Computed values

- CaAlB3O7 (space group Cmme, No. 67), Zn replacing Al (Zn_Al), 1 out of 4: DD-r²SCANH calculated largest gap near E_F 6.087 eV, calculated HOMO-LUMO energy gap ΔE_HL 2.531 eV, M_tot per cell 1 μ_B, maximum atom-resolved spin moment 0.239 μ_B
- α-zinc sulfate, As replacing O (As_O) (site 2 of 3), 6.25% As doping: r2SCAN M_tot per cell 1 μ_B, maximum atom-resolved spin moment 0.414 μ_B
- AsP3 (space group R3, No. 146), neutral As monovacancy (V_As), supercell of 36 atoms, under phosphorus-rich conditions: SevenNet-l3i5 (machine-learned potential) energy of formation 0.88 eV
- GaAl3Sb4 (space group Cc, No. 9), neutral Sb monovacancy (V_Sb) (site 4 of 4), relative to the pure elements, supercell of 32 atoms: r²SCAN+SOC (remark: doubtful: it includes the strain energy of another functional's geometry) energy of formation 3.78 eV
- Ba2AgGa4Ge3 (space group P-4m2, No. 115), neutral Ga monovacancy (V_Ga) (site 1 of 3), relative to the pure elements, supercell of 30 atoms: MACE-MPA-0 (machine-learned potential) energy of formation 0.12 eV
- TaOI2 (space group C2/m, No. 12), sheet, thickness 1 layer: r²SCAN+D3(BJ) (remark: doubtful) reciprocal of the direction-averaged inverse hole effective mass 1.339 m₀
- Co2Ni3As2, (010) film, slab thickness of about 11 Å, surface indexed in the ordered cell: r2SCAN (remark: doubtful: the cell isn't fully relaxed) magnetic moment per atom 0.45 μB per atom
- InGa2Sn (space group P4/nmm): PBEsol (remark: doubtful) density of states within about 0.4 eV of the Fermi energy 0.512 states/eV per atom
- Cu6GaO8 (space group I4/mmm, No. 139), Co replacing Cu (Co_Cu), 1 out of 12: PBEsol (remark: doubtful) spin polarization near E_F -8.35 %, M_tot per cell 0.993 μ_B
- Ru3NiAl4 (space group I4/mmm, No. 139), neutral Ru on the Ni site (Ru_Ni), relative to the pure elements, supercell of 32 atoms: HSE06 (remark: doubtful: it includes the strain energy of another functional's geometry) energy of formation 0.34 eV
- Ca3PdAl3Ge2 (space group P-62m, No. 189): HSE06 (remark: doubtful: it includes the strain energy of another functional's geometry) enthalpy of formation -0.68 eV/atom
- (110) HfTaC2 surface (space group P4/nmm, No. 129), 6.8 Å thick layer: SG4 density of states within about 0.2 eV of the Fermi energy 0.249 states/eV per atom
- Ag3Al5 (space group P2/m, No. 10): HSE12s density of states within about 0.4 eV of the Fermi energy 0.261 states/eV per atom
- TiAg3Zn12 (space group P4/mmm, No. 123), neutral Ti on the Zn site (Ti_Zn) (site 5 of 5), 32-atom host supercell: HISS density of states within about 0.4 eV of the Fermi energy 0.285 states/eV per atom
- Sr4Sb3 (space group I-43d, No. 220), neutral Sb monovacancy (V_Sb), 28-atom host supercell: PBEsol+D3(BJ) density of states within about 0.4 eV of the Fermi energy 0.475 states/eV per atom
- (110) K2NaCrH6 surface (space group Fm-3m, No. 225), 11.4 Å thick layer: PBEsol calculated E_gap 1.66 eV